Simulation summary

RPBE//r²SCAN+rVV10 predicts that the removal of one surface atom as SrBr2(g) on tetragonal SrTiO3(001) (SrO termination), clean at the outset, after O→Br exchange of 5.0 O per nm² with 2 Br per O removed (cell area 1.21 nm²) (remark: not checked against measurements; a rebuilt layer, which a real surface needn't reach; an upper bound) has a removal energy (at the easiest site found, with any ligands taken from the surface) of 1.75 eV.
rev-vdW-DF2//r²SCAN+rVV10 predicts that the removal of one surface atom as W(g) on Br-adsorbed W(110) (θ = 4.7 Br/nm², initially adsorbate-free surface) (cell area 0.85 nm²) (remark: not checked against measurements; an upper bound) has a removal energy (at the easiest site found, with any ligands taken from the surface) of 9.93 eV.